3C-SiC (F-43m), C on Si's site next to interstitial H, in its lowest form at each charge
functional: DFT (r2SCAN)
remark: not checked against measurements
(0/+) donor level above the valence band: 1.07 eV
pressure coefficient of the (+1/0) charge transition level with respect to the valence band edge: 3 meV/GPa
∂(E$_{CBM}$ − ε(+1/0))/∂P: -6 meV/GPa

VSi2 (P6222), free-standing 0.42 nm thick (0001) film, 2 atomic layers, 300 K, current along [11-20]
functional: RPBE on rescaled r2SCAN geometries
remark: not checked against measurements
ballistic-limit G/W: 1.86 G₀/nm
conductance per unit cross-section in the ballistic limit: 0.338 ×10¹⁵ S/m²
bulk-normalized ballistic conductance per area: 0.812
σ/σ$_{bulk}$ in the constant relaxation time approximation with τ = τ$_{bulk}$: 1.75
max(G$_{up}$, G$_{down}$)/G$_{total}$ in the ballistic limit: 50 %